According to r2SCAN, Re3Tc (P63/mmc) has an optical dielectric constant (real part, 633 nm) of 2.2 and an imaginary relative permittivity (2nk) at 633 nm of 26.
According to r2SCAN, NiCoY2Si4 (Amm2) (remark: metallic, and in good metals electrons carry most of the heat) has a B/G ratio of 1.89, a longitudinal sound velocity of 6.54 km s⁻¹, a transverse elastic wave velocity vt of 3.64 km s⁻¹, an average acoustic velocity of 4.06 km s⁻¹, a Debye temperature θD of 478 K and a minimum phonon thermal conductivity of 1.2 W/(m·K).
At the r2SCAN level, SnAg2Ba2 (C2/c) shows a mean Bader basin volume V_Bader of Ba of 29.1 Å^3, a mean Bader basin volume V_Bader of Ag of 28.3 Å^3 and a mean Bader basin volume V_Bader of Sn of 39.9 Å^3.
According to r2SCAN+U shifted to the HSE06 gap, CoMgGe2O6 (P21/c) has a n (λ = 589 nm, E nearly ⊥ ab) of 1.83, a RI at 589 nm (along b) of 1.85 and an index of refraction at 589 nm along a principal axis tilted 4° from a of 1.86.
At the r2SCAN+U level, CuNa2P2O7 (P21/c) shows a minimum P–O interatomic distance of 1.49 angstrom, a minimum Cu–O interatomic distance of 1.95 angstrom and a minimum Na–O interatomic distance of 2.24 angstrom.
According to r2SCAN+rVV10, CsTl2Bi2Cl9 (P-3m1) has a main component Vzz of the EFG tensor at Cs of 0.97 ×10²¹ V/m², a Cs-site field-gradient asymmetry parameter of 0.00, a magnitude of the Cs quadrupole coupling constant of 0.081 MHz, a highest ν_NQR(Cs) of 0.017 MHz, a main component Vzz of the EFG tensor at Tl of -2.88 ×10²¹ V/m² and a Tl-site field-gradient asymmetry parameter of 0.00.
At the r2SCAN+U+rVV10 level, TiHg2CsI8 (P-1) shows an E_form of -0.75 eV/atom.
According to r2SCAN shifted to the HSE06 gap, Na6(SO4)2ClF (Fm-3m) has a static refractive index n(0) of 1.49, a high-frequency dielectric constant of 2.22, a refractive index at 589 nm of 1.50, an Abbe's number of 76, a photon energy hν at the 1 per micron onset of direct absorption of 8.10 eV and a calculated E_onset − Eg of 1.38 eV. As measured, it has a refractive index of 1.455 (sulfohalite, at 589 nm).
According to r2SCAN+U, CaV4O20P4 (P-1) has an elastic tensor component C45 of 1.2 GPa, an elastic tensor component C46 of 6.0 GPa and an elastic tensor component C56 of 9.7 GPa.
At the r2SCAN level, TaTi4C5 (I4/m) shows a color coordinate L* of 73, a CIE a* of 0.00, a CIELAB b* of 0.00 and a CIE 1976 a,b chroma of 1.
According to r2SCAN, PuMnNa2S4 (P2/m) has a Mn 3d electron count per atom (filled states) of 5.3, a manganese 3d band centre (filled states only, valence band top at zero) of -2.74 eV, a Pu 6d electron count per atom (filled states) of 2.4, a Pu 5f electron count per atom (filled states) of 5.1, a plutonium 5f band centre (filled states only, valence band top at zero) of -1.62 eV and a S 3p electron count per atom (filled states) of 4.8.
At the r2SCAN level, V2Pd6Cu (Fmmm) shows an elastic tensor component C44 of 85.2 GPa, an elastic tensor component C55 of 99.8 GPa and an elastic tensor component C66 of 89.8 GPa.
According to r2SCAN, BaNiAs2 (Fmm2) has a magnitude of the Ni quadrupole coupling constant of 2.16 MHz and a highest ν_NQR(Ni) of 1.19 MHz.
According to r2SCAN, PbAgHo (P63mc) has an ε″ (interband, 3 eV) of 16 and an ε″ (interband, 5 eV) of 6.8.
According to r2SCAN+rVV10, Cu2Bi2SrO4Se2 (I4/mmm) has a color coordinate L* of 48, a CIE a* of -9, a CIELAB b* of 1 and a CIE 1976 a,b chroma of 9.
According to r2SCAN, Pd7AlP2Te2 (I4/mmm) has a ρλ product along the least favorable axis of 57.0 ×10⁻¹⁶ Ω m².